* gaseous Sn(NMe2)3, name: tris(dimethylamido)tin: ωB97M-V without VV10//ωB97X-D3(BJ) magnitude of the dipole moment 0.69 D
* elementary step Ir(CH₂CHCH₂)(CO)₃* + * → Ir(CO)₃* + CH₂CHCH₂* on Ir(111): harmonic transition-state theory on rev-vdW-DF2 (remark: this method missed its lab check on barriers; a bond is so stretched that an adsorbate may be little more than its pieces; a ligand is bound by another atom than usual; it probably has a faster way to split) 200 °C forward rate constant, log10(k/s⁻¹) 6.6, 300 °C forward rate constant, log10(k/s⁻¹) 7.5, 400 °C forward rate constant, log10(k/s⁻¹) 8.2
* isolated neutral Si–Ge diatomic system, in the lowest electronic state located: scalar-relativistic r2SCAN energy of the HOMO with the atoms 1.1 Å apart -7.57 eV, energy of the HOMO with the atoms 1.2 Å apart -7.25 eV, energy of the HOMO with the atoms 1.3 Å apart -6.94 eV, energy of the HOMO with the atoms 1.4 Å apart -6.64 eV, energy of the HOMO with the atoms 1.5 Å apart -6.38 eV, energy of the HOMO with the atoms 1.6 Å apart -6.15 eV
* unsupported 6-cation-layer (010) slab cleaved from ferroelectric o-HfO₂ (Pca21), polar axis along c, under +3% biaxial strain, clean surfaces: HSE06 on r2SCAN+rVV10 geometries (remark: not checked against measurements; it may have no barrier to the lower form; only metastable; the k-mesh can miss a band edge) E_vac − E_CBM(bulk) averaged over both faces 2.82 eV
* bare Ru(0001), reaction Ru(chd)(CO)3 → Ru(chd)(CO)2* + CO* (Ru(chd)(CO)3 = tricarbonyl(1,3-cyclohexadiene)ruthenium) at a full inhibitor layer of trimethoxy(propyl)silane (bound by Si(nPr)(OMe)3 → SiC6H15O3* + ½ H2; 1.9 per nm²), 1.57 nm² cell, gas at 10 Pa: transition-state theory on optB88-vdW//r2SCAN+rVV10 (remark: not checked against measurements; from a constrained structure, not a true saddle; the inhibitors move aside, over an unknown barrier; the rate leaves out the wait in a deeper state, so may be far too fast; the top may be a constrained point on the way into the layer; with estimated vibrations) base-10 logarithm of the per-site net rate in s⁻¹ at 150 °C, assuming no competing reactions -10.4, base-10 logarithm of the per-site net rate in s⁻¹ at 250 °C, assuming no competing reactions -8.8, base-10 logarithm of the per-site net rate in s⁻¹ at 350 °C, assuming no competing reactions -7.7
* MgO, Mg vacancy (V_Mg), charge +2, spin 2, about D4h symmetry, nucleus: O with 5 Mg at 2.13 to 2.25 Å, with the most spin, mean of 4 alike: DD-PBE0 on HSE06 geometries (remark: HSE06, which gave the structure, may spread the hole too far) isotropic ¹⁷O HFCC -12.7 MHz, ¹⁷O dipolar hyperfine coupling T (A∥ = a_iso + 2T) -30.3 MHz, e²qQ/h for ¹⁷O -15.4 MHz, Voronoi spin population of the atom 0.827 electrons
* gas-phase dissociative electron attachment e⁻ + CF2=CFCH=CH2 → CF2CFCHCH + H⁻, parent molecule: 1,1,2-trifluoro-1,3-butadiene: B2GP-PLYP-D3(BJ)//ωB97X-D3(BJ) (remark: not checked against measurements) thermochemical reaction threshold ΔE(0 K) 4.30 eV
* (110)-oriented TiO₂/SiO₂ superlattice in the rutile structure, 3 and 1 cation planes in turn, stress-free, space group Pmma, the ideal rutile cell's axes a ≤ b: r2SCAN+rVV10 (remark: not checked against measurements; functionals give different space groups) a-axis lattice constant 4.529 Å, b-axis length 4.529 Å, unit cell parameter c 2.864 Å, cell volume per formula unit 29.38 Å³, max. cell-angle deviation from 90° 0.6 °